{"formula": "bare (111) surface of cubic bixbyite In2O3", "case": "surface In atom (bonded to 5 O, and to Cl of the adsorbate; 0.9 Å below the adsorbate-free surface's top heavy atom; one of 2 alike) beside reacted TiCl4 (split into Cl3Ti (on In and O) and Cl (on In)), coverage 0.56 per nm²", "xc": "r2SCAN+rVV10", "remark": "other products may be lower", "shortest In-O bond distance [Å]": 2.11, "maximum bond distance r_max(In–O) [Å]": 2.27, "In–Cl bond length to the adsorbate [Å]": 2.65}
{"formula": "amorphous InGaZnO4 surface at a coverage of 6.9 OH per nm²", "case": "In atom (in C5H8InO3; bonded to 3 O, and to 3 O of the surface) of the adsorbed product of the step O-In(acac)2* + H2O → O-In(OH)(acac)* + Hacac (earlier: In(acac)3 binds at O-H and loses acac as Hacac), coverage 0.86 per nm²", "xc": "r2SCAN+rVV10", "remark": "one small patch, and a learned potential made the glass; the surface is metastable, as it has a lower form; the product may have lower forms", "shortest In-O bond distance [Å]": 2.13, "maximum bond distance r_max(In–O) [Å]": 2.15, "min. In-O bond length (to surface) [Å]": 2.11, "max. In-O bond length (adsorbate-substrate) [Å]": 2.27, "vertical offset Δz from the highest non-H atom of the pre-adsorption surface [Å]": 0.1}